Calculated properties

Within HISS, an O vacancy with 2 Al in place of 2 Hf beside it near the interface of monoclinic HfO2(001) on amorphous SiO2 (within monoclinic HfO2, 0.7 Å away from interface no. 1) (remark: one site in one model; the same calculation in HSE06 missed its lab check) is found to have a Fermi level above the monoclinic HfO2 VBM at which charge states +2 and 0 have equal formation energy of 1.82 eV and a Fermi level above the monoclinic HfO2 VBM at which charge states 0 and -2 have equal formation energy of 6.07 eV.